Within RPBE//rev-vdW-DF2, Ti(N(CH3)2)Cp adsorbed on Al-terminated γ-TiAl(110) (remark: the same calculation in rev-vdW-DF2 missed its lab check; may include the slab's own magnetism) is found to have a formation energy w.r.t. Ti(s) + CH₄(g) + NH₃(g) + H₂(g) of 6.85 eV. NH adsorbed on the Mo(110) surface with 7.1 preadsorbed NH per nm² (surface cell area 1.12 nm²) was studied in optB88-vdW//rev-vdW-DF2 (remark: the same calculation in rev-vdW-DF2 missed its lab check on clean surfaces; the layer rearranges into a higher form than its reference, and a lower one may exist; the layer has a lower arrangement that the search missed; the search may have missed a lower arrangement of the layer), where its formation energy relative to NH₃(g) and H₂(g) equals -1.04 eV and its adsorption energy penalty vs. the clean surface (positive = weaker binding) equals 0.44 eV.